DFT results

a-HfO2 functionalized with OH at 6.7 groups/nm², surface O atom (bonded to Hf, and to Hf of the adsorbate; 0.3 Å below the adsorbate-free surface's top heavy atom) beside the adsorbed product of the step O-H* + O-HfCl3* → (O)2HfCl2* + HCl (earlier: HfCl4 binds at O-H and loses Cl as HCl), at a coverage of 0.84/nm² by r2SCAN on r2SCAN+rVV10 geometries (remark: one small patch, and a learned potential made the glass; the product may have lower forms) -> Bader charge of O (ground state) -1.19 e, Bader charge of O (with the core hole, counting its charge) -0.71 e